Calculated properties

the reaction Co(CH2CHCH2)(CO)3(g) + 3/2 HCHO(g) → Co(s) + 3/2 C2H2(g) + 9/2 CO(g) + 5/2 H2(g)
functional: ωB97M(2) with measured sublimation enthalpies
remark: the same calculation in ωB97M-V missed its lab check
reaction enthalpy at 298 K: 6.79 eV

reaction Rh(C2H4)2Cp(g) + 5 HCOOH(g) → Rh(s) + 2 C2H4(g) + 10 CO(g) + 15/2 H2(g)
functional: ωB97M-V with measured sublimation enthalpies
remark: this method missed its lab check
reaction enthalpy at 298 K: 7.01 eV